At the MS1 level, a (010) film of MgCdS2 (about 13 Å thick, with Sn for the outermost Mg) shows an electron affinity of 3.20 eV. According to DFT-PBEsol, a (010) slab of HgTl2Se2 [Pbam] (d_slab = 22.8 Å) has an electron affinity of 4.72 eV. At the DFT-r2SCAN level, a (010) slab of Ga2PSb [Cm] (d_slab = 10.2 Å) shows an electron affinity of 4.09 eV. At the HISS level, a (100) slab of Ag2SiSe3 [Cmc2_1] (d_slab = 12.0 Å) shows an electron affinity of 3.76 eV. According to optPBE-vdW, an isolated sheet of VNICl3 has an electron affinity of 5.63 eV. According to DFT-r2SCAN, a (11-20) slab of Al3InPAs3 [R3m] (d_slab = 6.1 Å) has an electron affinity of 4.82 eV. According to TASK, a (010) slab of TaLi2O3 [C2/m] (d_slab = 8.8 Å) has an electron affinity of 1.82 eV. At the optB86b-vdW level, a (11-20) slab of Cd4MgSe2Te3 [R3m] (d_slab = 8.9 Å) shows an electron affinity of 4.23 eV. According to HISS+SOC, a (010) slab of AlGa3InSb5 [Cm] (d_slab = 6.6 Å) has an electron affinity of 4.49 eV. According to DFT-HSE06, a (11-20) slab of NiPtHf2Si2 [R3m] (d_slab = 8.3 Å) has an electron affinity of 3.73 eV. At the DFT-HSE06 level, a (110) slab of chalcopyrite SnMgSb2 (d_slab = 4.6 Å) shows an electron affinity of 4.10 eV. At the DFT-r2SCAN level, the (010) surface of K2HgTe2 [C2/m] (3.5 Å film) shows an electron affinity of 2.46 eV. At the DFT (LDA) level, a (001) slab of SnTiS4 [P2_1/c] (d_slab = 6.1 Å) (remark: doubtful: the cells may differ in a second way, such as a distortion that only some of them made, so their differences needn't come from the stated change) shows an electron affinity of 4.58 eV. According to DFT (LDA), an isolated sheet of PtOF2 [Pca2_1] (1-layer-thick film) has an electron affinity of 8.61 eV. According to TASK, a tellurium substitutional on sulfur (TeS) (site 3 of 7) in a sheet of W5S7Se3 (1 in every 14 substituted) (remark: doubtful) has an electron affinity of 3.43 eV. At the DFT-r2SCAN level, a (010) slab of HgCsBrI2 [P2_1/m] (d_slab = 10.1 Å) shows an electron affinity of 3.74 eV. According to DFT-r2SCAN, the (11-20) surface of Cd2HgSe2Te [P3m1] (6.6 Å film) has an electron affinity of 4.01 eV. According to r2SCAN+D3(BJ)-ATM, the (11-20) surface of CsNaCd2Sb2 [P-3m1] (4.8 Å film) has an electron affinity of 2.57 eV. At the TM level, a (10-10) slab of Cd2ZnBe3Se3Te3 [P31m] (d_slab = 18.3 Å) shows an electron affinity of 3.54 eV. At the DFT-r2SCAN level, a (010) slab of AlGaAsSb [Pmc2_1] (d_slab = 14.4 Å) shows an electron affinity of 4.25 eV. At the rev-vdW-DF2 level, a (11-20)-oriented film of SnPbTe2 (roughly 9 Å in thickness, corresponding to a {110} face of the cubic parent) shows an electron affinity of 4.00 eV. According to r2SCAN+rVV10, a (100) slab of NiNaO2 [Pmmn] (d_slab = 5.6 Å) has an electron affinity of 4.19 eV. At the HISS level, a (11-20) slab of Pb3MgS4 [R-3m] (d_slab = 4.0 Å) shows an electron affinity of 2.53 eV. At the HSEsol level, a (100) slab of Ta2CuO6 [P-1] (d_slab = 14.6 Å) (remark: not the ground state) shows an electron affinity of 4.13 eV.